Calculated properties

AgO4I [I-42m], (110) surface, 3.7 Å film by HSE06@PBE -> ionization potential (IP) 8.39 eV
beta-HgS, (110) surface, 10.4 Å thick film by HSE06 hybrid DFT -> ionization potential (IP) 6.10 eV [lab value: HgS (phase not stated): ionisation energy 5.9 eV (photoelectric threshold)]
cassiterite (SnO2), (100) surface, 11.9 Å thick film by DFT-LDA -> ionization potential (IP) 8.35 eV [lab value: SnO2 (P42/mnm): ionisation energy 8.6 eV]
GeSb2Te4 [R3m], sheet, 1 layer by HSE06 hybrid DFT (remark: doubtful) -> ionization potential (IP) 4.69 eV